We ran r2SCAN-D4//ωB97X-D3(BJ) on the gas-phase ion-pair formation e⁻ + SnMe3(OSiMe3) → SnMe3⁺ + OSiMe3⁻ + e⁻ (remark: not checked against measurements) and found that its thermochemical threshold energy at 0 K is 7.73 eV.
When the gas-phase dissociative electron attachment e⁻ + InMe(OtBu) → In(OtBu)⁻ + CH3 is calculated with ωB97M-V//ωB97X-D3(BJ) (remark: not checked against measurements), the thermochemical threshold energy at 0 K is 0.55 eV.
We ran PBE0-D3(BJ)//ωB97X-D3(BJ) on the appearance of H⁺ from gaseous PHCl under electron impact (co-products: PCl + 2 e⁻) (remark: not checked against measurements) and found that its thermochemical threshold energy at 0 K is 16.60 eV.
When the polar dissociation of an isolated SiHBrI molecule to SiHBr⁺ and I⁻ by electron impact is calculated with CCSD(T)//ωB97X-D3(BJ) (remark: not checked against measurements), the thermochemical threshold energy at 0 K is 7.90 eV.
When the gas-phase dissociative electron attachment e⁻ + TeH(SiMe3) → Te(SiMe3) + H⁻ is calculated with r2SCAN-D4//ωB97X-D3(BJ) (remark: not checked against measurements), the thermochemical threshold energy at 0 K is 2.02 eV.
When SnCl3⁻ formation through loss of neutral OCH2CF3 in DEA to gaseous SnCl3(OCH2CF3) is calculated with ωB97M-V//ωB97X-D3(BJ) (remark: not checked against measurements), the thermochemical threshold energy at 0 K is -0.95 eV.
We ran r2SCAN-D4//ωB97X-D3(BJ) on the gas-phase dissociative electron attachment e⁻ + Hf(MeCp)2(OMe) → Hf(MeCp)(OMe) + MeCp⁻ (remark: not checked against measurements) and found that its thermochemical threshold energy at 0 K is 2.83 eV.
We ran B2GP-PLYP-D3(BJ)//ωB97X-D3(BJ) on the gas-phase dissociative ionization e⁻ + Cr(acac)3 → Cr(acac)2 + acac⁺ (rearranged) + 2 e⁻ (acac: acetylacetonato) (remark: not checked against measurements) and found that its thermochemical threshold energy at 0 K is 11.70 eV.
We ran PBE0-D3(BJ)//ωB97X-D3(BJ) on the gas-phase dissociative ionization e⁻ + Ta(NMe2)4 → Ta(NMe2)3 + NMe2⁺ + 2 e⁻ (remark: not checked against measurements; a ground state's spin is unsure; the ion is taken intact, though it has a lower isomer) and found that its thermochemical threshold energy at 0 K is 12.28 eV.
When the gas-phase dissociative electron attachment e⁻ + GeH(OMe) → GeH⁻ + OCH3 is calculated with r2SCAN-D4//ωB97X-D3(BJ) (remark: not checked against measurements), the thermochemical threshold energy at 0 K is 2.27 eV.
When the appearance of I⁺ from gaseous GaFI2 under electron impact (co-products: GaFI + 2 e⁻) is calculated with B2GP-PLYP-D3(BJ)//ωB97X-D3(BJ) (remark: not checked against measurements), the thermochemical threshold energy at 0 K is 13.13 eV.
When the gas-phase dissociative ionization e⁻ + Si2H3 → SiH2 + SiH⁺ + 2 e⁻ (parent molecule: disilenyl radical) is calculated with B2GP-PLYP-D3(BJ)//ωB97X-D3(BJ) (remark: not checked against measurements), the thermochemical threshold energy at 0 K is 10.32 eV.